{"compound": "Hg6SeSTe4", "space_group": "Cm, #8", "method": "mBEEF", "enthalpy of mixing ΔH_mix from the Cm end members Hg3SeTe2 and Hg3STe2 [meV atom⁻¹]": 0.480}